Computed values

Q: What does RPBE on r²SCAN+rVV10 geometries give for a short-circuited metal-insulator-metal stack (metal: Mo(110), insulator: wurtzite ZnO(0001)) (8 cation planes (monodomain), bcc molybdenum electrodes strained to the film) (remark: not checked against measurements; an interface reacted; carriers spilled into the film in r2SCAN+rVV10, so barriers and fields reflect a pinned band edge, not the interface)?
A: The out-of-plane electric field in the film (negative if it opposes the polarization) is 0.3 MV/cm.

Task: estimate the PBEsol on r²SCAN+rVV10 geometries result for a short-circuited metal-insulator-metal stack (metal: Pt(111), insulator: wurtzite Al0.67Sc0.33N(0001)) (8 cation planes, ordered alloy, rarer cation in zigzag chains, fcc Pt strained to fit, abrupt single-domain slab, top electrode terminated by an W plane in place of its first Pt plane, P pointing away from the top interface) (remark: not checked against measurements).
Answer: out-of-plane electric field in the film (negative if it opposes the polarization) 8.3 MV/cm

Task: estimate the r²SCAN+rVV10 result for a shorted capacitor of polar (Pca21) Hf0.5Zr0.5O2 (001) on Ti-ended TiN(111) and under Ta-ended TaN(111) (8 cation planes thick, ordered alloy, rock-salt TiN and rock-salt TaN strained to fit the film, abrupt single-domain model, polarization counted from cubic fluorite, polarized toward the top interface) (remark: not checked against measurements).
Answer: out-of-plane electric field in the film (negative if it opposes the polarization) 4.5 MV/cm

Q: What does PBEsol on r²SCAN+rVV10 geometries give for a wurtzite Zn0.67Mg0.33O(0001) capacitor with Mo-terminated MoN(0001) electrodes under short-circuit boundary conditions (film of 8 cation planes, ordered alloy, rarer cation arranged in zigzag chains, MoN in the NiAs structure strained in-plane to the film, one polarization domain) (remark: not checked against measurements; an interface reacted; carriers spilled into the film in r2SCAN+rVV10, so barriers and fields reflect a pinned band edge, not the interface)?
A: The out-of-plane electric field in the film (negative if it opposes the polarization) is -2.0 MV/cm.

Q: What does RPBE on r²SCAN+rVV10 geometries give for a shorted capacitor of polar (Pca21) Hf0.5Zr0.5O2 (001) between Mo(110) electrodes (8 cation planes thick, ordered alloy, bcc Mo strained to fit the film, abrupt single-domain model, polarization counted from cubic fluorite, with Al in place of the metal of the electrode's first plane at its top interface, polarized toward the top interface) (remark: not checked against measurements)?
A: The out-of-plane electric field in the film (negative if it opposes the polarization) is -4.6 MV/cm.

Q: What does PBEsol on r²SCAN+rVV10 geometries give for a ferroelectric Pca2_1 Hf0.5Zr0.5O2(001) film sandwiched between W(110) electrodes under short-circuit conditions (8 cation planes thick, ordered alloy, bcc W strained to fit the film, abrupt single-domain model, polarization counted from cubic fluorite, with Mg in place of all the outermost cations and 1 O removed for each outermost cation at its top interface, polarized away from the top interface) (remark: not checked against measurements; the film became distorted at an interface)?
A: The out-of-plane electric field in the film (negative if it opposes the polarization) is -4.2 MV/cm.

Task: estimate the TASK on r²SCAN+rVV10 geometries result for a short-circuited metal-ferroelectric-metal capacitor with (001)-oriented Pca21 Hf0.5Zr0.5O2 and RuAl(110) electrodes (d = 8 cation planes, ordered, CsCl-type RuAl strained to the film, ideal abrupt interfaces, one domain, P counted from cubic fluorite, top-interface coverage of 1/2 added O per outermost cation, polarized away from the top interface) (remark: not checked against measurements).
Answer: out-of-plane electric field in the film (negative if it opposes the polarization) 0.1 MV/cm

Q: What does LDA on r²SCAN+rVV10 geometries give for a shorted capacitor of wurtzite Zn0.67Mg0.33O (0001) between Hf(0001) electrodes (8 cation planes thick, ordered alloy with zigzag chains of the rarer cation, hcp Hf strained to fit the film, single domain) (remark: not checked against measurements; an interface reacted; a band edge is near the Fermi level in r2SCAN+rVV10, so carriers may spill into the film)?
A: The out-of-plane electric field in the film (negative if it opposes the polarization) is 0.7 MV/cm.

Task: estimate the PBEsol on r²SCAN+rVV10 geometries result for a shorted capacitor of polar (Pca21) ZrO2 (001) between Mo-ended MoN(0001) electrodes (8 cation planes thick, NiAs-type MoN strained to fit the film, abrupt single-domain model, polarization counted from cubic fluorite) (remark: not checked against measurements; the electrode is strained by up to 7.6%).
Answer: out-of-plane electric field in the film (negative if it opposes the polarization) 5.0 MV/cm

Q: What does r²SCAN+rVV10 give for a short-circuited metal-insulator-metal stack (metal: V(111), insulator: wurtzite AlN(0001)) (single-domain film of 8 cation layers, sharp interfaces, bcc V electrodes strained to the film lattice) (remark: not checked against measurements; an electrode reconstructed)?
A: The out-of-plane electric field in the film (negative if it opposes the polarization) is -1.4 MV/cm.

Q: What does r²SCAN+rVV10 give for a (001)-oriented ferroelectric BaTiO3 film (P4mm) sandwiched between short-circuited VN(001) electrodes (16 cation planes thick, ending in TiO2 below and BaO above, rock-salt VN strained to fit the film, abrupt single-domain model, polarized toward the top interface) (remark: not checked against measurements; carriers spilled into the film in r2SCAN+rVV10, so barriers and fields reflect a pinned band edge, not the interface)?
A: The out-of-plane electric field in the film (negative if it opposes the polarization) is 0.3 MV/cm.

Q: What does r²SCAN+rVV10 give for a short-circuited metal-insulator-metal stack (metal: Mo(110), insulator: wurtzite Al0.67Sc0.33N(0001)) (8 cation planes thick, ordered alloy with zigzag chains of the rarer cation, bcc Mo strained to fit the film, abrupt single-domain model, with 1/3 N removed and 1/3 O added for each outermost cation at its top interface, polarized away from the top interface) (remark: not checked against measurements)?
A: The out-of-plane electric field in the film (negative if it opposes the polarization) is 2.1 MV/cm.

Q: What does r²SCAN+rVV10 give for a ferroelectric Pca2_1 Hf0.5Zr0.5O2(111) film sandwiched between Ru(0001) electrodes under short-circuit conditions (6 cation planes thick, ordered alloy, hcp Ru strained to fit the film, abrupt single-domain model, polarization counted from cubic fluorite, with Hf in place of all the outermost cations at its top interface, polarized toward the top interface) (remark: not checked against measurements)?
A: The out-of-plane electric field in the film (negative if it opposes the polarization) is 0.8 MV/cm.

Q: What does LDA on r²SCAN+rVV10 geometries give for a shorted capacitor of polar (Pca21) Hf0.5Zr0.5O2 (001) between W-ended WN(0001) electrodes (8 cation planes thick, ordered alloy, NiAs-type WN strained to fit the film, abrupt single-domain model, polarization counted from cubic fluorite) (remark: not checked against measurements; the electrode is strained by up to 7.2%; sensitive to spin)?
A: The out-of-plane electric field in the film (negative if it opposes the polarization) is 0.8 MV/cm.

Task: estimate the r²SCAN+rVV10 result for a wurtzite AlN(0001) film sandwiched between Ti-terminated TiN(111) electrodes under short-circuit conditions (8 cation planes thick, rock-salt TiN strained to fit the film, abrupt single-domain model, with 1/3 N added for each outermost cation at its top interface, polarized away from the top interface) (remark: not checked against measurements).
Answer: out-of-plane electric field in the film (negative if it opposes the polarization) -2.7 MV/cm

Q: What does PBEsol on r²SCAN+rVV10 geometries give for a ferroelectric Pca2_1 ZrO2(001) film sandwiched between W(110) electrodes under short-circuit conditions (8 cation planes thick, bcc W strained to fit the film, abrupt single-domain model, polarization counted from cubic fluorite, with 1/2 H added for each outermost cation at its top interface, polarized toward the top interface) (remark: not checked against measurements)?
A: The out-of-plane electric field in the film (negative if it opposes the polarization) is 0.8 MV/cm.